DFT results

| Crystal | System | Method | Remark | Photon energy of vertical emission on electron capture at charge 0, if radiative [eV] | E_abs for electron photoemission to the conduction band from q = -1 (vertical) [eV] | Vertical emission energy for radiative hole capture at charge state -1 [eV] | Vertical photoionisation energy for hole release from charge state 0 [eV] |
|---|---|---|---|---|---|---|---|
| ferroelectric orthorhombic HfO₂ | tantalum substitutional on hafnium (Ta_Hf), spin-polarized, total moment 1 μB at charge state 0 and 2 μB at charge state -1 | HISS | such values missed their lab check | 0.23 | 2.12 | 4.85 | 6.74 |